First-principles data

With LDA, we obtain for CoMgB₄ (space group Cmmm) a formation enthalpy of -0.27 eV/atom.